Simulation summary

[DFT (PBEsol)] Al2InGaO6 in #146, 6 GPa: V/N = 10 A^3/atom
[DFT-LDA] K2Ca2AsP in #99: reciprocal of the direction-averaged inverse hole effective mass = 1.002 m0, shear modulus (VRH average) = 11.65 GPa, isotropic Young's modulus in the Voigt–Reuss–Hill (VRH) scheme = 30.45 GPa, elastic stiffness coefficient c11 = 53.24 GPa, elastic stiffness coefficient c12 = 3.43 GPa